rhombohedral LaAlO3 (space group R-3c), Mg on Al's site next to N on O's site, in its lowest form at each charge; DFT (r2SCAN) (remark: rough, as the host's stress is far from linear; the supercell may bias an open shell's anisotropy; not checked against measurements); lowest principal value of the elastic dipole (positive if it expands the crystal) (charge +3, Fermi level at the valence band top): 8.3 eV; middle principal value of the elastic dipole (positive if it expands the crystal) (charge +3, Fermi level at the valence band top): 22.8 eV; highest principal value of the elastic dipole (positive if it expands the crystal) (charge +3, Fermi level at the valence band top): 37.7 eV
Si (space group Fd-3m), Mo_i at the core of the undissociated screw dislocation, Burgers vector 1/2⟨110⟩, line along ⟨110⟩, core structure: glide set, reconstructed with a double period, one defect per 15.4 Å of line; HSE06 on r2SCAN geometries (remark: the same calculation in r2SCAN missed its lab check); binding energy to the dislocation (positive if they attract, Fermi level 0.22 eV above the valence band): 0.64 eV; binding energy to the dislocation (positive if they attract, Fermi level 0.95 eV above the valence band): 0.73 eV
bare Al(111), surface Al atom (bonded to 9 Al, and to Cl of the adsorbate; 0.2 Å above the adsorbate-free surface's top heavy atom; one of 2 alike) beside intact adsorbed SiHCl3, coverage 0.91 per nm²; RPBE ΔSCF on r2SCAN+rVV10 geometries (remark: its lab check passed, but had no case like this; partly dissociated, with a bond stretched by over 18%; at best metastable, as a reacted form is lower); core-level Al 2p3/2 binding energy (from the Fermi level, calibrated to one measured line): 73.06 eV; core-level Al 2p3/2 binding-energy shift (relative to the substrate's own line): 0.42 eV
O vacancy with added 2 F near the interface of HfO2/SiO2 on Si(001) (model 2), 0.0 Å into the Si from interface 1, the upper (001) face of Si against SiO2; hybrid DFT (HSE06) (remark: one site in one model); net spin moment (charge state +1): 1 μB; largest Hirshfeld spin of one atom, on Si (charge state +1): 0.49 μB
bilayer of H-MoSeTe (Te-Mo-Se from the bottom) on H-MoSeTe (Se-Mo-Te from the bottom) in AbA BcB stacking, sites lettered from the bottom, anions in capitals; HSE06 on r2SCAN+rVV10 geometries (remark: not checked against measurements); splitting of the top two valence bands at K: 40 meV; mean electrostatic potential at the upper layer's atoms minus the lower's: -27.1 mV
bare Si0.5Ge0.5(100) with buckled dimers (p(2×2)), etch step COF2(g) → COF (on 1 Ge and 1 Si) + F (on 1 Si) (COF2 breaking its C-F bond), 1.22 nm² cell; r2SCAN+rVV10 (remark: its k-points omit Γ, so the gap may be too wide; one random arrangement of the alloy); highest occupied level of the slab (before the step, relative to vacuum): -5.29 eV; lowest unoccupied level of the slab (before the step, relative to vacuum): -4.72 eV
beta-Ga2O3, defect pair of calcium replacing gallium and indium replacing gallium, charge +1, spin 1, on the Ga site with 6 O at a mean 2.00 Å and the Ga site with 6 O at a mean 2.00 Å, about C1 symmetry; DD-PBE0 on HSE06 geometries; net spin on all the Ca atoms: 0.00 electrons; net spin on all the Ga atoms: -0.03 electrons; net spin on all the In atoms: 0.00 electrons; net spin on all the O atoms: 2.03 electrons
the reaction CH3OH* → CH2OH* + H* on Ir(111) precovered with 1.9 (EtCp) per nm², 1.61 nm² cell; rev-vdW-DF2 (remark: not checked against measurements); reaction energy (each species adsorbed separately): -0.02 eV
CH3OH* dissociation into CH3* and OH* on the Al/Ru-terminated RuAl(110) surface; optB88-vdW//rev-vdW-DF2 (remark: not checked against measurements); reaction energy (each species adsorbed separately): -0.97 eV
HfC (space group Fm-3m), Os dissolved, rich limits set by the pure elements or spontaneous vacancies, ignoring other compounds; optB86b-vdW on r2SCAN geometries (remark: the same calculation in r2SCAN missed its lab check; this route is in doubt); equilibrium activation energy of diffusion by Hf vacancies, from its most stable site (Hf-rich): 12.18 eV; equilibrium activation energy of diffusion by Hf vacancies, from its most stable site (C-rich): 10.76 eV
O-site-doped In2O3 (Ia-3) with [Cl]/([Cl] + [O]) = 1.04% (4.8×10²⁰ cm⁻³), periodic array of neutral dopants, at the undoped r2SCAN lattice, no spin-orbit coupling; LAK on r2SCAN geometries (remark: not checked against measurements); Fermi level above the conduction band edge (undoped host with as many electrons in rigid bands): 0.813 eV; density of states at the Fermi level (undoped host with as many electrons in rigid bands): 1.1e+21 per eV per cm³
one Se atom on free-standing monolayer 1H-MoS2 with O in place of one S of the upper face, where it lands from below; r2SCAN+rVV10; height above the sheet's mid-plane: -3.73 Å; Bader charge of Se: -0.02 e; magnetic moment in the PAW sphere of Se: 0.00 μB; shortest distance from the guest Se to the sheet's S: 2.07 Å; largest displacement of an atom of the sheet: 0.05 Å; net spin moment: 0.00 μB
acid ionization [Sb(C6H6O7)(OH)(H2O)](aq) ⇌ H⁺(aq) + [Sb(C6H4O7)(H2O)2]⁻(aq), ligand, in any protonation state: citrate; r2SCAN-D4/SMD//B3LYP-D4 with 12 explicit outer waters (remark: the same calculation in ωB97M-V/SMD missed its lab check; the method's mean absolute error on like measurements is 2.6 log units); pKa at 25 °C: 3.9
surface reaction cyclo[CH(O)CH2CH2CHCHCH2CH2CH](ads) → cod(ads) + O(ads) on Rh(100), cod: 1,5-cyclooctadiene; rev-vdW-DF2 (remark: this method missed its lab check); activation barrier from the adsorbed reactant: 0.85 eV
AbbA-BccB-CaaC-AccA-stacked 4-layer GaS, sites lettered from the bottom, anions in capitals; rev-vdW-DF2 with spin-orbit coupling (remark: not checked against measurements); mean electrostatic potential at layer 2's atoms minus layer 1's (from the bottom): -9.1 mV; mean electrostatic potential at layer 3's atoms minus layer 2's (from the bottom): -16.2 mV; mean electrostatic potential at layer 4's atoms minus layer 3's (from the bottom): -6.9 mV
amorphous In-Ga-Zn oxide (In:Ga:Zn = 1:3:6), O atom (bonded to 1 In, 1 Ga and 2 Zn; 2.84 Å from the defect) at interstitial H (charge -1; as H on metal; nearest metals Zn at 1.7 Å, Zn at 1.7 Å, Ga at 2.9 Å, Zn at 3.1 Å and Ga at 3.4 Å); HSE06 on r2SCAN geometries (remark: such values missed their lab check; a learned potential made the glass; usually not the lowest form at this charge); quadrupole coupling C_Q of ¹⁷O: -2.76 MHz
Ti2AlC (space group P6_3/mmc), Ni_i migration; PBEsol on r2SCAN geometries (remark: not checked against measurements); migration barrier (within the (001) plane): 0.69 eV; upper bound on the migration barrier (in all three dimensions): 5.76 eV; solution energy at the highest saddle (against bulk Ni): 0.68 eV
ZrSi2 (space group Cmcm), chromium replacing zirconium, rich limits set by the pure elements or spontaneous vacancies, ignoring other compounds; RPBE on r2SCAN geometries (remark: not checked against measurements; may not be converged with the cell's size); solution energy (Zr-rich, Cr from bulk Cr): 2.51 eV; solution energy (Si-rich, Cr from bulk Cr): 0.85 eV
VN (space group P-6m2), palladium replacing vanadium; PBEsol on r2SCAN geometries (remark: not checked against measurements); solution energy (against bulk Pd and bulk V): 5.40 eV
amorphous Ga-Zn oxide (Ga:Zn = 2:1), Ga atom (bonded to 4 O at 1.82 to 1.92 Å), defect-free, quenched sample 5; r2SCAN with semicore states (remark: such values missed their lab check; a learned potential made the glass; the sign means little, as η is near 1); quadrupole coupling C_Q of ⁷¹Ga: -23.0 MHz
H/Ge(100)-(2×1) with H-Ge-Ge-H dimers, etch step (*Ge)2(*GeH)Ge(OH) + HF(g) → (*Ge)(*GeH)GeF(OH) + *GeH (HF breaking the Ge-Ge back bond), 1.28 nm² cell; rev-vdW-DF2//r2SCAN+rVV10 (remark: not checked against measurements); adsorption energy before reaction (negative if bound): -0.63 eV; reaction energy (from the separated reactants to the product): 0.10 eV
amorphous indium gallium oxide with an atomic In:Ga ratio of 1:5, Ga atom (bonded to 4 O; 2.37 Å from the defect) at interstitial H (charge -1; as a hydroxyl; nearest metals Ga at 2.4 Å, In at 2.6 Å, Ga at 2.7 Å, Ga at 2.9 Å and Ga at 2.9 Å); LAK on r2SCAN geometries (remark: such values missed their lab check; a learned potential made the glass; metals trap two of the electrons, and in HSE06 such forms are almost never as stable as charge +1); quadrupole coupling C_Q of ⁷¹Ga: 14.1 MHz
HCO(ads) → CH(ads) + O(ads) on Ti5Si3(0001) with mixed Si/Ti termination; harmonic transition-state theory on RPBE//rev-vdW-DF2 (remark: the program warned about an electronic state; an adsorbed atom has sunk below the surface); log10 of the backward rate constant in s⁻¹ (300 °C, per site at unit coverages): -10.0
amorphous indium gallium oxide with an atomic In:Ga ratio of 1:1, O atom (bonded to 2 In and 2 Ga; 3.76 Å from the defect) at interstitial H (charge -1; as a hydroxyl; nearest metals Ga at 2.4 Å, In at 2.7 Å, In at 2.8 Å, Ga at 3.0 Å and Ga at 3.1 Å); DFT (r2SCAN) (remark: not checked against measurements; a learned potential made the glass; it may ionize in a larger cell; metals trap two of the electrons, and in HSE06 such forms are almost never as stable as charge +1; without the cell's charged background, about 0.2 eV higher per unit of positive charge; with the core hole its sign may differ); initial-state O 1s binding-energy shift (relative to its element's mean in the defect-free film): -0.04 eV; initial-state O 1s binding-energy shift (relative to the same atom without the defect): -0.02 eV